First-principles data

diffusion Monte Carlo on cohesion (with LDA's fixed nodes) predicts that tetragonal Ba2OTe in P4/nmm, No. 129 has a DMC cohesive energy of 4.67 eV/atom.